Computed values

When CsRbPtI6 in F-43m is calculated with SCAN (remark: doubtful: it includes the strain energy of another functional's geometry), the energy of mixing ΔE_mix (reference states: Cs2PtI6 and Rb2PtI6, both in space group Fm-3m) is 0.991 meV per atom.